Calculated properties

With PBEsol, we obtain for Ni2AuAl [P4/mmm] a DOS near E$_F$ (about ±0.2 eV) of 0.520 states/eV per atom and a Fermi velocity averaged over the Fermi surface of 4.758 10⁵ m/s.
Calculations on GaBiS [C2/m] with r²SCAN+rVV10 (remark: doubtful: it includes the strain energy of another functional's geometry) yield an enthalpy of formation of -0.44 eV atom⁻¹.
Calculations on LaZn$_3$Al [I4mm] (+0.8% uniaxial strain along [110]) with PBEsol yield a DOS near E$_F$ (about ±0.2 eV) of 0.441 states/eV per atom, a strain energy E$_s$ of 0.322 meV/atom and a uniaxial stress (+ tensile, − compressive) of 0.753 GPa.
With r2SCAN, we obtain for Hf2CoNi3Si4 [Cm] (+0.75% shear strain between [001] and [010]) an average distance from each atom to its closest neighbor of 2.356 Å, a minimum first-shell distance around Ni of 2.225 Å and a maximum distance from Ni to its first-shell neighbors of 2.256 Å.
Calculations on Nb2Sn3S10 [C2/m] (+4.5% shear strain between [010] and [100]) with HSE06+D3(BJ) (remark: doubtful) yield a directional harmonic mean hole mass ⟨1/m$_h$*⟩⁻¹ of 0.989 m_0.
Calculations on ordered Tl$_2$Si$_{0.5}$Ge$_{0.5}$S$_5$ [P1] with HSE06 (remark: doubtful) yield a directional harmonic mean hole mass ⟨1/m$_h$*⟩⁻¹ of 0.947 m_0.
Calculations on Ti3AsO2 [P-3m1] with PBEsol yield an enthalpy of formation of -1.84 eV atom⁻¹.
With PET-OMAD-S (machine-learned potential), we obtain for Nb$_2$Pt$_3$ [I4/mmm] a second-order elastic constant C$_{44}$ of 121.6 GPa, a ν$_H$ of 0.298, a v$_L$ (polycrystal) of 4.673 km s⁻¹, a speed of sound (shear waves, polycrystal) of 2.505 km s⁻¹ and a θ$_D$^el of 332.7 K.